Calculated properties

Formula	System	Method	Remark	F 1s core ionization energy (relative to the vacuum level of the surface with no adsorbate, calibrated using one experimental peak) [eV]
HfO2(001) (monoclinic, fluorinated, bridging F: 7.6 nm⁻²)	F atom (bonded to Mo, and to Hf of the surface; one of 3 alike) of intact adsorbed MoF6, surface concentration Γ = 0.95 nm⁻²	r2SCAN ΔSCF on r2SCAN+rVV10 geometries	its lab check passed, but had no case like this; one of several forms of this termination; the surface is metastable, as it has a lower form; partly dissociated, with a bond stretched by over 18%; at best metastable, as a reacted form is lower	691.06